1. gas-phase reaction TiPhCl3 → TiCl3 + Ph: a collision-limit estimate on ωB97M-V//PBE0-D3(BJ) (remark: not checked against measurements; unsure, as CCSD(T) disagrees) log10 of an upper bound on the high-pressure rate constant in s⁻¹ (200 °C) -7.9, log10 of an upper bound on the high-pressure rate constant in s⁻¹ (300 °C) -3.2, log10 of an upper bound on the high-pressure rate constant in s⁻¹ (400 °C) 0.0
2. rhombohedral LaAlO3 (R-3c), Cl on O's site, in the growth that favours it most, with chemical potentials relative to the elements of -3.44 eV for Cl and -5.45 eV for O: r2SCAN with HSE06 band edges + a hydrogenic model with r2SCAN's band mass (remark: not converged with the cell's size; not checked against measurements) formation energy with Fermi level at valence band top (charge 0) 4.99 eV
3. bare a-Al2O3, ligand transfer O* + NbF5 → O-NbF4* + F*, which hands F to a top Al atom (originally bonded to 3 O), 1.11 nm^2 surface supercell: rev-vdW-DF2//r2SCAN+rVV10 (remark: not checked against measurements; a ligand has nearly transferred in the adsorbed state; one patch of a glass that a learned potential made; other bonds change too) adsorption energy before reaction (negative if bound) -2.68 eV
4. amorphous InGaZnO4 (cooled at 270 K/ps), In atom (bonded to 5 O; 3.97 Å from the defect) at an O vacancy holding two H (charge 0; as two H on metals; the missing O was bonded to 2 In and 2 Zn; nearest metals Zn at 1.8 Å, Zn at 2.0 Å, In at 2.2 Å, Ga at 3.4 Å and Ga at 3.5 Å): LAK on r2SCAN geometries (remark: such values missed their lab check, which had only other elements; a learned potential made the glass; includes a lasting rearrangement of the glass) quadrupole coupling C_Q of ¹¹⁵In 274 MHz
5. A15 Mo3Ge: PBEsol + Boltzmann transport (remark: the same calculation in r2SCAN missed its lab check) electron mean free path at 295 K, as ρλ over the phonon-limited resistivity 6.42 nm, current-weighted electron mean free path at 295 K 6.65 nm
6. free-standing defect-free graphene with one Mo adatom, at 6% biaxial tensile strain: r2SCAN+rVV10 (remark: this method missed its lab check) binding energy (at its deepest site, against the free atom, positive if bound) 0.64 eV, energy relative to the free atom (at the transition state for passing through) 2.68 eV, energy relative to bulk Mo (at its deepest site) 5.35 eV, energy relative to bulk Mo (at the transition state for passing through) 8.67 eV
7. Zr-substituted perovskite CaTiO3 (5 Zr on Ti sites per 8 formula units), one SQS supercell relaxed to zero stress, P1 symmetry, a_pc ≤ b_pc ≤ c_pc, monodomain, fixed-strain response at T = 0 K: PBEsol (remark: the same calculation in r2SCAN+rVV10 missed its lab check; the cell is polar, so this may be a frozen ferroelectric's response; r2SCAN+rVV10 overestimates undoped CaTiO3's permittivity) mean static permittivity 47.7, static permittivity along a 49.1, static permittivity along b 56.5, static permittivity along c 37.5
8. Si(100)-(2×1), with one H on each dimer atom, reaction Si-H* + MoOCl4 → Si-(MoOCl4·H)*, 1.18 nm² cell: r2SCAN+rVV10 (remark: this method missed its lab check on barriers; an electron probably moves on adsorption) activation barrier (from the adsorbed state) 0.68 eV
9. Ru2Al3 (I4/mmm), Mg on Al's site, the 4e Al site: PBEsol + defect scattering theory (remark: not checked against measurements) residual resistivity in the dilute limit (averaged over directions) 4.05 μΩ cm per at.%
10. gaseous TaF4(NHMe), name: tetrafluoro(methylamido)tantalum: binary-encounter-Bethe (BEB) theory on Hartree-Fock orbitals with an ωB97M-V threshold (remark: not checked against measurements; Hartree-Fock's electronic state may differ from DFT's) total electron-impact ionization cross section at 12 eV 0.166 Å², total electron-impact ionization cross section at 15 eV 0.489 Å², total electron-impact ionization cross section at 20 eV 1.75 Å², total electron-impact ionization cross section at 30 eV 5.38 Å², total electron-impact ionization cross section at 50 eV 9.20 Å², total electron-impact ionization cross section at 70 eV 10.8 Å²
11. gas-phase reaction GaH(NMe2)2 → GaH(NMe2) + NMe2: CCSD(T)//PBE0-D3(BJ) (remark: not checked against measurements) bond dissociation enthalpy at 298 K 323.4 kJ/mol
12. Si(OH)3⁺ formation from gas-phase SiF(OH)3 (e⁻ + SiF(OH)3 → Si(OH)3⁺ + F + 2e⁻): CCSD(T)//ωB97X-D3(BJ) (remark: not checked against measurements) thermochemical threshold energy at 0 K 13.80 eV
13. ZnO, complex formed by a Zn-site vacancy and Ga on the Zn site, charge 0, spin 1/2, about C1 symmetry, nucleus: Zn with 4 O at 1.93 to 2.00 Å, 2.0 Å from the atom with the most spin: HSE06 (remark: the isotropic part lacks core polarization) principal ⁶⁷Zn hyperfine value (smallest in size) -16.4 MHz, principal ⁶⁷Zn hyperfine value (middle in size) -17.3 MHz, principal ⁶⁷Zn hyperfine value (largest in size) -22.1 MHz
14. gas-phase reaction V(NMe2)4 → V(NMe2)3 + NMe2: a collision-limit estimate on PBE0-D3(BJ) (remark: not checked against measurements) log10 of an upper bound on the high-pressure rate constant in s⁻¹ (200 °C) -10.0, log10 of an upper bound on the high-pressure rate constant in s⁻¹ (300 °C) -4.7, log10 of an upper bound on the high-pressure rate constant in s⁻¹ (400 °C) -0.9
15. N_O with added F near the a-Al2O3/a-InGaZnO4 interface, distance from interface 1 into the amorphous InGaZnO4: 2.5 Å: r²SCAN (remark: one site in one model; the glass itself may hold the carrier; includes a wider rearrangement of the stack; the same calculation in HSE06 missed its lab check) transition level above valence band of amorphous InGaZnO4 (+2/+1) 0.32 eV
16. LaRh2B2C (I4/mmm), r2SCAN structure: HSE06 + Boltzmann transport with a constant mean free path (remark: the same calculation in r2SCAN missed its lab check) apparent carrier density from the size of the mean Hall coefficient at 295 K 3.33 ×10²² cm⁻³, Hall mobility at 295 K per nm of mean free path 1.25 cm²/(V s)
17. vacuum-separated Hf0.5Zr0.5O2 (001) slab containing 6 cation planes and constructed from the antipolar orthorhombic structure (space group Pbca), indices in the a, b, c = 10.0, 5.2, 5.1 Å setting, Hf/Zr alternating plane by plane, after adsorption of 5 H2O per side per 53 Å² cell: r2SCAN on r2SCAN+rVV10 geometries (remark: not checked against measurements) energy relative to the bulk monoclinic (P21/c) phase and free H2O at 0 K -67.2 meV per cation, energy of the crystal that it was cut from relative to the bulk monoclinic (P21/c) phase 41.3 meV per cation
18. isolated neutral Sr–La diatomic system, screened-to-unscreened ratio of the internuclear potential, for the lowest state found: scalar-relativistic r2SCAN (remark: not checked against measurements) screening function (0.35 Å apart) 0.0927, screening function (0.4 Å apart) 0.0724, screening function (0.45 Å apart) 0.0583, screening function (0.5 Å apart) 0.0480, screening function (0.6 Å apart) 0.0332, screening function (0.7 Å apart) 0.0227
19. RuAl (Pm-3m), free-standing 0.81 nm diameter [111] nanowire, 20 atoms per repeat, as Al10Ru10, 300 K, current along the wire, by projection on atomic spheres: r²SCAN (remark: magnetic here, unlike the bulk, perhaps spuriously; functionals differ widely on its moments; another spin state competes; very sensitive to the Fermi level) share of the ballistic conductance (on the undercoordinated atoms) 84.0 %
20. N on O's site in amorphous In-Ga oxide (In:Ga = 1:2), at an O site originally bonded to Ga at 1.93 Å, Ga at 1.95 Å, Ga at 1.97 Å, In at 2.15 Å, Fermi level at the conduction band minimum, against ½N2 and ½O2: DD-PBE0 (remark: a learned potential made the glass; not checked against measurements, and a related check on crystals missed; one site in one model; may include the glass's own relaxation; includes a lasting rearrangement of the glass) formation energy (charge +1) 5.97 eV
21. reactant complex of the gas-phase ligand exchange Ni(tmeda)Cl2 + AlH3 → NiH(tmeda)Cl + AlH2Cl, triplet; tmeda: tetramethylethylenediamine: ωB97M-V//ωB97X-D3(BJ) (remark: not checked against measurements) enthalpy at 298 K relative to the separated reactants -93.1 kJ/mol
22. wurtzite GaN alloyed with Be and Si at 8.33% and 8.33% of the cation sites, respectively, stress-free, Ga40Be4Si4N48 SQS supercell, one configuration: r2SCAN+rVV10 mean Born effective charge of Ga (perpendicular to c) 2.63 e, mean Born effective charge of Ga (along c) 2.76 e, mean Born effective charge of Be (perpendicular to c) 1.84 e, mean Born effective charge of Be (along c) 1.96 e, mean Born effective charge of Si (perpendicular to c) 3.18 e, mean Born effective charge of Si (along c) 3.22 e
23. hydroxylated m-HfO2(001) [7.6 bridging OH nm⁻²], etch step *Hf + *OH + HF(g) → *Hf-F + H2O(g) (HF turning OH into H2O), 1.06 nm^2 surface supercell: RPBE//r2SCAN+rVV10 (remark: not checked against measurements) adsorption energy before reaction (negative if bound) -0.25 eV, reaction energy (from the separated reactants to the separated products) -0.39 eV, reaction energy (from the separated reactants to the separated products, at the best site found) -0.57 eV, reaction energy (from the separated reactants to the adsorbed products, before desorption) -0.37 eV
24. wurtzite GaN alloyed with Mg and Hf at 16.7% and 16.7% of the cation sites, respectively, stress-free, Ga32Mg8Hf8N48 SQS supercell, one configuration: r²SCAN (remark: not checked against measurements) static permittivity perpendicular to c (at fixed strain) 10.22, static permittivity along c (at fixed strain) 12.34
25. amorphous 3:2:1 indium-gallium-zinc oxide, Ga atom (neighbours O at 1.88, 1.89, 1.92 and 2.00 Å; H at 1.70 Å; nearest metal Zn at 3.02 Å; 1.7 Å from the defect) at an O vacancy holding one H (charge -1; as H on metal; the missing O was bonded to 2 In and 2 Ga; nearest metals In at 2.0 Å, In at 2.3 Å, Ga at 2.3 Å, Ga at 2.3 Å and In at 2.9 Å): r2SCAN ΔSCF (remark: not checked against measurements; a learned potential made the glass; it may ionize in a larger cell; metals trap two of the electrons, and in HSE06 such forms are almost never as stable as charge +1; without the cell's charged background, about 0.2 eV higher per unit of positive charge) core-level Ga 2p binding-energy shift (relative to its element's mean in the defect-free film) 0.37 eV
26. SiBr4/HfSi(210) adsorption system (Si-terminated surface, crystal axes chosen so that b < c < a): r2SCAN+rVV10//rev-vdW-DF2 (remark: the same calculation in rev-vdW-DF2 missed its lab check on binding energies) harmonic free energy of adsorption at 10 Pa (200 °C) 0.37 eV, harmonic free energy of adsorption at 10 Pa (300 °C) 0.62 eV, harmonic free energy of adsorption at 10 Pa (400 °C) 0.86 eV
27. CH3Cl* → CH3* + Cl* step on ruthenium/silicon-terminated CsCl-type RuSi(110): harmonic transition-state theory on RPBE//rev-vdW-DF2 (remark: the reactant is unbound in this method, so this means little) log10 of the forward rate constant in s⁻¹ (200 °C) 0.7, log10 of the forward rate constant in s⁻¹ (300 °C) 2.9, log10 of the forward rate constant in s⁻¹ (400 °C) 4.5
28. bare W(110) surface, tetrakis(dimethylamido)hafnium adsorbed on a full inhibitor layer of pyrrole (bound by pyrrole → C4H4N* + ½ H2; 4.7 per nm²), simulation cell cross-section 1.48 nm²: optB88-vdW//r2SCAN+rVV10 (remark: not checked against measurements) molecular adsorption energy (negative if bound) -1.28 eV
29. product complex of the gas-phase reaction Si(CH3)2(N(CH3)2)2 + HOSiH2OSiH2OH → Si(CH3)2(N(CH3)2)(OSiH2OSiH2OH) + HN(CH3)2, singlet; second reactant: a molecular model of a pair of neighbouring silanols; surface modeled: silica: PBE0-D3(BJ)//ωB97X-D3(BJ) (remark: not checked against measurements) enthalpy at 298 K relative to the separated reactants -134.7 kJ/mol
30. beta-Si3N4 (P6_3/m, no. 176), complex formed by a N-site vacancy and O on the N site, charge 0, on the N site with 3 Si at 1.73 Å and the N site with 3 Si at 1.73 to 1.74 Å, atom: O with 2 Si at 1.65 Å, part of the defect: HSE06 ΔSCF on r2SCAN geometries (remark: such values missed their lab check) core-level O 1s binding-energy shift (relative to O on N's site at charge +1) -1.90 eV
31. arsenic substituted for silicon at the coincidence interface between silicon-terminated CoSi2(111) and titanium (0001), 1 solute per 0.86 nm², 7:12 surface unit cell match, twist angle 10.9°, Ti strain -2.2% and -2.2%: PBEsol (remark: not checked against measurements; an idealized interface, with no sites tried inside the Ti; the partner has distorted; the interface was relaxed in a higher electronic state) segregation energy from a substitutional site in bulk CoSi2 (negative if bound) (most stable site) -0.71 eV
32. non-crystalline SiO2 with 4.1 surface OH per nm², reaction O-SiHMe2* + H2O → O-SiMe2(OH)* + H2 (co-reactant's ligand exchange; following O-H* + SiH2Me2 → O-SiHMe2* + H2; the grafted Si is bonded to one O of the surface), periodic surface cell, 1.45 nm²: transition-state theory on ωB97M-V//r2SCAN+rVV10 (remark: r2SCAN+rVV10 missed its lab check on barriers; one patch of a glass that a learned potential made) log10 of the rate constant of crossing the barrier in s⁻¹ (from the adsorbed state, 300 °C) -1.6, log10 of the rate constant of crossing the barrier in s⁻¹ (from the adsorbed state, 400 °C) 0.1